Computed values

| Compound | System | Theory | Remark | Increase in resistance-area product over the clean boundary [fΩ m²] | Specific resistance [fΩ m²] | Average electron reflection coefficient [%] | Area-normalized Landauer conductance [×10¹⁵ S/m²] |
|---|---|---|---|---|---|---|---|
| Ta impurity at the hcp Ru (10-11)[1-210] symmetric tilt GB | occupying Ru lattice sites, 2.53 solutes per nm² | LAK + Landauer transport | the same calculation in r2SCAN missed its lab check on pure metals' clean boundaries; may not be converged | 0.13 | 0.418 | 40.5 | 0.9697 |
| C at the Σ3 (112)[1-10] symmetric tilt grain boundary in fcc Cu | interstitial, 1.6 solute atoms per nm² | LAK + Landauer transport | the same calculation in r2SCAN missed its lab check on pure metals' clean boundaries; may not be converged | 0.191 | 0.301 | 25.3 | 0.8411 |
| B at the Σ9 (221)[1-10] symmetric tilt grain boundary in fcc Rh | interstitial, 4.62 solute atoms per nm² | r2SCAN + Landauer transport | this method missed its lab check on pure metals' clean boundaries; may not be converged | 0.068 | 0.472 | 51.6 | 1.093 |
| symmetric Σ17 (530)[001] tilt boundary in bcc Mo with Zn atoms at the interface | occupying Mo lattice sites, 1.15 solutes per nm² | r2SCAN + Landauer transport | this method missed its lab check on pure metals' clean boundaries; may not be converged | -0.029 | 0.832 | 49.9 | 0.5998 |
| Al substituting for Sc at the Σ3 (112)[1-10] symmetric tilt grain boundary in L12 Al3Sc | boundary loaded with 0.61 solute atoms per nm² | r2SCAN + Landauer transport | this method missed its lab check on pure metals' clean boundaries; may not be converged | 0.050 | 1.82 | 50.6 | 0.2776 |
| interstitial N at the Σ3 (112)[1-10] symmetric tilt grain boundary in CsCl-type NiAl | 4.98 solute atoms per nm² | r2SCAN + Landauer transport | this method missed its lab check on pure metals' clean boundaries | 0.639 | 0.929 | 49.3 | 0.5306 |
| sulfur at a Σ5 coincidence-site-lattice symmetric tilt boundary in fcc Ir, (210) plane and [001] tilt axis | occupying Ir lattice sites, 6.05 solutes per nm² | PBEsol + Landauer transport | the same calculation in r2SCAN missed its lab check on pure metals' clean boundaries; may not be converged | 0.418 | 0.866 | 64.2 | 0.7406 |
| Sn on the Si sublattice at the (011) twin in C54 TiSi2 | 0.88 nm⁻² solute, setting a < b < c | LAK + Landauer transport | the same calculation in r2SCAN missed its lab check on pure metals' clean boundaries; may not be converged | 0.028 | 0.842 | 34.1 | 0.4053 |